Simulation summary

AlFe₂Ti₃ (space group P4/mmm), (101) surface, 11.1 Å thick film by MS0 -> work function φ 3.71 eV
NbTi (space group I4/mmm), (110) surface, 8.2 Å thick film by vdW-DF2 -> work function φ 3.91 eV
As₃B₅Sb₂ (space group C2), (100) surface, 3.9 Å thick film by HSE06 hybrid DFT (remark: doubtful) -> work function φ 4.69 eV
Sn₃Yb, (111) thin film, about 11 Å thick, with lead in place of the outermost tin by DFT (PBEsol) -> work function φ 3.69 eV
Ge₄MoW (space group P4/mmm), (110) surface, 7.0 Å thick film by DFT (PBEsol) -> work function φ 4.44 eV
Sc₄SiTe₃ (space group I4/mmm), (100) surface, 8.5 Å thick film by HSE06 hybrid DFT -> work function φ 3.25 eV
AuLa₂ (space group Pnma), (001) surface, 4.7 Å thick film by DFT (PBEsol) -> work function φ 2.67 eV
AgPdSr₂ (space group P2₁/m), (010) surface, 9.2 Å thick film by r2SCAN meta-GGA -> work function φ 2.64 eV
CoNiSi₂ (space group Pmc2₁), (010) surface, 17.3 Å thick film by r2SCAN meta-GGA -> work function φ 4.15 eV
IrYb, (110) thin film, about 12 Å thick, with silver in place of the outermost iridium by r²SCAN+SOC -> work function φ 3.39 eV
KTe₂Zr (space group R3m), (112̄0) surface, 6.1 Å thick film by HISS+SOC -> work function φ 3.43 eV
germanium carbide (space group P6̄m2), (112̄0) surface, 6.4 Å thick film by r2SCAN meta-GGA -> work function φ 4.78 eV